Simulation summary

When tetragonal Ag1 Au1 (space group P4/mmm, #123) is calculated with EAM (force field), the enthalpy of mixing ΔH$_{mix}$ with respect to pure Fm$\bar{3}$m gold and Fm$\bar{3}$m silver is 1.003 meV/atom.